DFT results

Oxygen-site sulfur next to a fluorine interstitial (S_O–F_i) in monoclinic HfO2 [P21/c] (charge 0, spin 1/2, on the O site with 3 Hf at a mean 2.08 Å, about C1 symmetry, nucleus: O with 3 Hf at 2.11 to 2.14 Å and 1 S at 2.24 Å, 2.24 Å from the atom with the most spin) was studied in hybrid DFT (HSE06) (remark: this charge is never the stable one), where its principal component of A(¹⁷O) with the smallest absolute value equals -48.2 MHz, its principal component of A(¹⁷O) with the second-largest magnitude equals -48.8 MHz, its ¹⁷O principal hyperfine coupling constant (largest in magnitude) equals -176 MHz and its core spin-polarisation contribution to A_iso(¹⁷O) equals 36.1 MHz. Zirconium-site gallium (GaZr) in m-ZrO2 (charge +2, spin 3/2, about C1 symmetry, nucleus: O with 3 Zr at 2.18 to 2.24 Å, 2.62 Å from the atom with the most spin) was studied in hybrid DFT (HSE06) (remark: a lower, rearranged state exists), where its principal component of A(¹⁷O) with the smallest absolute value equals 24.4 MHz, its principal component of A(¹⁷O) with the second-largest magnitude equals 24.9 MHz, its ¹⁷O principal hyperfine coupling constant (largest in magnitude) equals -97.2 MHz and its core spin-polarisation contribution to A_iso(¹⁷O) equals 34.8 MHz. Within hybrid DFT (HSE06), aluminum-site lanthanum next to aluminum-site magnesium (LaAl–MgAl) in sapphire (Al2O3) (charge 0, spin 1/2, about C1 symmetry, nucleus: O with 4 Al at 1.86 to 1.99 Å, 2.74 Å from the atom with the most spin) is found to have a principal component of A(¹⁷O) with the smallest absolute value of -0.08 MHz, a principal component of A(¹⁷O) with the second-largest magnitude of -0.12 MHz, a ¹⁷O principal hyperfine coupling constant (largest in magnitude) of -11.9 MHz and a core spin-polarisation contribution to A_iso(¹⁷O) of 3.06 MHz. Lanthanum-site chromium (CrLa) in A-La2O3 (charge -2, spin 5/2, about C1 symmetry, nucleus: O with 3 La at 2.35 to 2.36 Å and 1 Cr at 2.63 Å, 2.63 Å from the atom with the most spin) was studied in hybrid DFT (HSE06) (remark: this charge is never the stable one; the ground state is unsure), where its principal component of A(¹⁷O) with the smallest absolute value equals -4.14 MHz, its principal component of A(¹⁷O) with the second-largest magnitude equals -4.54 MHz, its ¹⁷O principal hyperfine coupling constant (largest in magnitude) equals -5.27 MHz and its core spin-polarisation contribution to A_iso(¹⁷O) equals 0.14 MHz. Hafnium-site titanium next to a hydrogen interstitial (Ti_Hf–H_i) in HfZrO4 [Pc] (polar orthorhombic phase, Hf and Zr in alternate (001) planes, charge 0, spin 1/2, about C1 symmetry, nucleus: O with 1 Ti at 2.08 Å, 2 Zr at 2.13 to 2.24 Å and 1 Hf at 2.21 Å, 2.08 Å from the atom with the most spin) was studied in hybrid DFT (HSE06), where its principal component of A(¹⁷O) with the smallest absolute value equals -1.88 MHz, its principal component of A(¹⁷O) with the second-largest magnitude equals 4.97 MHz, its ¹⁷O principal hyperfine coupling constant (largest in magnitude) equals 5.14 MHz and its core spin-polarisation contribution to A_iso(¹⁷O) equals 0.46 MHz. Within hybrid DFT (HSE06), oxygen-site nitrogen next to oxygen-site nitrogen (NO–NO) in rutile GeO2 [P42/mnm] (charge +1, spin 1/2, about C1 symmetry, nucleus: O with 3 Ge at 1.85 to 1.93 Å, 2.43 Å from the atom with the most spin) (remark: this charge is never the stable one) is found to have a principal component of A(¹⁷O) with the smallest absolute value of -4.97 MHz, a principal component of A(¹⁷O) with the second-largest magnitude of -5.27 MHz, a ¹⁷O principal hyperfine coupling constant (largest in magnitude) of -18.3 MHz and a core spin-polarisation contribution to A_iso(¹⁷O) of 3.02 MHz. Hafnium-site yttrium (YHf) in hafnon (HfSiO4) (charge 0, spin 1/2, about C1 symmetry, nucleus: O with 1 Si at 1.66 Å and 2 Hf at 2.20 to 2.28 Å, 2.31 Å from the atom with the most spin) was studied in hybrid DFT (HSE06) (remark: the defect's images may have set the spin's place), where its principal component of A(¹⁷O) with the smallest absolute value equals 4.21 MHz, its principal component of A(¹⁷O) with the second-largest magnitude equals 5.53 MHz, its ¹⁷O principal hyperfine coupling constant (largest in magnitude) equals -160 MHz and its core spin-polarisation contribution to A_iso(¹⁷O) equals 46.4 MHz.